Computed values

Calculations on neutral Sn on the Pb site ($\mathrm{Sn_{Pb}}$) in triclinic PbS$_3$Sn$_2$ (P$\bar{1}$, #2) (36-atom host supercell, chemical potentials taken from the elemental phases) with r2SCAN+rVV10+SOC (remark: doubtful: it includes the strain energy of another functional's geometry) yield an E$_f$ of 0.0 eV.